First-principles data

MeCHO adsorbed on dried amorphous SiO2, with strained, exposed Si and 1.4 free OH per nm², coverage 0.69 per nm², reacted: its O on 1 Si, 1 of its C on 1 O, inserted into a surface bond, and in the surface 1 Si-O bond opened; HSE06-D3//r²SCAN+rVV10 (remark: the same calculation in r2SCAN+rVV10 missed its lab check; one small patch, and a learned potential made the glass; the surface is metastable, as it has a lower form; other products may be lower); reactive chemisorption energy, gas-phase reference (negative = exothermic): -2.45 eV